Q: What does HSE give for TmAg2AsS4 (P2) (remark: 4f levels left out)?
A: The calculated smallest direct band-gap energy Eg,dir is 2.23 eV.

Task: estimate the HSE result for Li5NCl2 (R-3m).
Answer: calculated smallest direct band-gap energy Eg,dir 3.25 eV

Q: What does r²SCAN+rVV10 give for SnCdSiSe4 (I-4)?
A: The calculated smallest direct band-gap energy Eg,dir is 1.54 eV.

Q: What does HSE give for CuLa2CsTeSe3 (Cmcm)?
A: The calculated smallest direct band-gap energy Eg,dir is 2.08 eV.